[DFT (LDA)] TiN: density of states within about 0.4 eV of the Fermi level = 0.393 states/eV per atom
[PBE+D3] In2GaAs3 in P3m1, (11-20) surface, 8.4 Å film: electron affinity = 3.8 eV